Computed values

Crystal & Space group & Case & Functional & Result \\
\hline
Ti2MoC2 & C2/m & - & r²SCAN & volume 12 Å³/atom \\
V7W2Mo2 & C2/m & - & r²SCAN & volume 14 Å³/atom \\
Fe5GeB2 & I4/mcm & - & r²SCAN & density 7.55 g/cm³; energy above competing phases 37 meV/atom; cohesive energy 5.11 eV/atom; states at Fermi level 0.47 per eV per atom \\
MnGe & P213 & (201) surface & r²SCAN & surface energy 1.0 J/m2 \\